- Cr$_{2}$AlC(11$\bar{2}$0) in #160, 7.0 Å thin film: PET-OMat-S (machine-learned potential) surface energy γ 2.64 J m-2
- Ti$_{2}$TaMo$_{2}$(0001) in #166, 4.6 Å thin film: HISS+SOC (remark: doubtful: it includes the strain energy of another functional's geometry) surface energy γ 2.55 J m-2
- Ba2NH in P-3m1, (11-20) surface, 7.7 Å film: SCAN (remark: doubtful: it includes the strain energy of another functional's geometry) surface energy γ 0.47 J m-2
- ScRh$_{4}$Ga$_{3}$(10$\bar{1}$0) in #166, 6.2 Å thin film: r2SCAN surface energy γ 1.88 J m-2